C-type Y2O3, Sr_Y defect, at the 8a Wyckoff position with 6 O nearest neighbours, average distance 2.28 Å; r2SCAN with HSE06 band edges + a polaron self-interaction correction (remark: such peaks were too low in GaN; this method missed its lab check on levels); emission peak energy for radiative electron capture in charge state 0 3.60 eV
ZnCl⁺ + OCH2CF3 + 2e⁻ channel in electron ionization of gas-phase ZnCl(OCH2CF3); r2SCAN-D4//ωB97X-D3(BJ) (remark: not checked against measurements); thermodynamic energy threshold E_thr at 0 K 12.68 eV
gas-phase dissociation PH2(tBu) → PH(tBu) + H; PBE0-D3(BJ)//ωB97X-D3(BJ) (remark: not checked against measurements); D_0 3.32 eV
amorphous In-Ga-Zn oxide (In:Ga:Zn = 3:1:2), In atom (bonded to 4 O; 3.89 Å from the defect) at interstitial H (charge -1; as a hydroxyl; nearest metals Zn at 2.5 Å, Ga at 2.6 Å, Zn at 2.6 Å, Zn at 2.6 Å and In at 2.7 Å); LAK on r2SCAN geometries (remark: such values missed their lab check, which had only other elements; a learned potential made the glass; it may ionize in a larger cell; metals trap two of the electrons, and in HSE06 such forms are almost never as stable as charge +1; includes a lasting rearrangement of the glass; the sign means little, as η is near 1); C_Q (e²qQ/h) of ¹¹⁵In 278 MHz